## marcasite-type NiSe2, (100) facet, 7.3 Å film
r2SCAN+rVV10 results
specific surface energy: 0.98 J m-2

## CrB4 (Pnnm), (001) surface, 7.1 Å film
DFT-LDA results
remark: doubtful: it includes the strain energy of another functional's geometry
specific surface energy: 3.63 J m-2

## Cu2AuLa (R3m, #160), (11-20) facet, 8.6 Å film
optPBE-vdW results
remark: doubtful: it includes the strain energy of another functional's geometry
specific surface energy: 1.06 J m-2

## TlLi2Cl3 (Immm, #71), (010) facet, 5.1 Å film
DFT-LDA results
remark: doubtful: it includes the strain energy of another functional's geometry
specific surface energy: 0.19 J m-2

## Cr3Si4 (I4/mmm, #139), (110) facet, 10.7 Å film
r2SCAN+rVV10 results
specific surface energy: 2.21 J m-2

## InZnNi4Hf2 (P-3m1, #164), (10-10) facet, 7.2 Å film
MACE-MPA-0 (machine-learned potential) results
specific surface energy: 2.00 J m-2

## SrPd2In (P63/mmc), (10-10) surface, 7.9 Å film
optB88-vdW results
remark: doubtful: it includes the strain energy of another functional's geometry
specific surface energy: 1.20 J m-2

## InRh3Mg2 (Cmmm, #65), (010) facet, 13.2 Å film
HSEsol results
remark: doubtful: it includes the strain energy of another functional's geometry
specific surface energy: 1.92 J m-2

## Li2O (P42/mnm, #136), (001) facet, 12.2 Å film
HISS results
remark: doubtful: it includes the strain energy of another functional's geometry
specific surface energy: 1.29 J m-2

## SrBaSi (F-43m, #216), (110) facet, 10.9 Å film
DFT-LDA results
specific surface energy: 0.69 J m-2

## VWO4 (Pmn21, #31), (100) facet, 4.2 Å film
r2SCAN+rVV10 results
remark: doubtful: it includes the strain energy of another functional's geometry
specific surface energy: 1.87 J m-2

## RuIn3 (P42/mnm), (100) surface, 10.5 Å film
r2SCAN+D3(BJ)+SOC results
remark: doubtful: it includes the strain energy of another functional's geometry
specific surface energy: 1.74 J m-2

## SrCd2Ge2 (I4/mmm), (100) surface, 6.7 Å film
r2SCAN meta-GGA results
specific surface energy: 0.76 J m-2

## MgSr8Ba2 (C2/m, #12), (001) facet, 8.7 Å film
GAM results
remark: doubtful: it includes the strain energy of another functional's geometry
specific surface energy: 0.58 J m-2

## AlHf2B6 (P6/mmm, #191), (10-10) facet, 13.9 Å film
DFT (PBEsol) results
specific surface energy: 3.60 J m-2

## Cu7Ni3 (C2/m, #12), (100) facet, 12.4 Å film
DFT (PBEsol) results
specific surface energy: 2.38 J m-2

## OsKF6 (R-3, #148), (11-20) facet, 11.3 Å film
DFT (PBEsol) results
specific surface energy: 0.06 J m-2

## Ba5O4 (I4/m, #87), (100) facet, 8.7 Å film
DFT (PBEsol) results
specific surface energy: 0.37 J m-2

## Ag5Au6Ge (C2/m, #12), (010) facet, 13.0 Å film
DFT (PBEsol) results
specific surface energy: 1.15 J m-2

## NiPtCo2 (I4/mmm, #139), (100) facet, 3.6 Å film
PET-OMat-S (machine-learned potential) results
specific surface energy: 2.22 J m-2

## GaOsNbMg (F-43m, #216), (110) facet, 19.9 Å film
DFT (PBEsol) results
specific surface energy: 2.02 J m-2

## ZrGe2O6 (P-31m, #162), (10-10) facet, 12.7 Å film
DFT (PBEsol) results
specific surface energy: 1.60 J m-2

## ilmenite-type SnZnO3 (R-3, #148), (10-11) facet, 17.5 Å film
HSE06 hybrid DFT results
specific surface energy: 1.71 J m-2

## CdSiSb2 (I-42d, #122), (110) facet, 9.0 Å film
PET-OMat-S+D3(BJ) (machine-learned potential) results
specific surface energy: 0.57 J m-2